crystal; space group; method; remark; enthalpy of formation [eV per atom]
rhombohedral Pt2Ag3; R-3m, no. 166; AM05; doubtful: it includes the strain energy of another functional's geometry; -0.03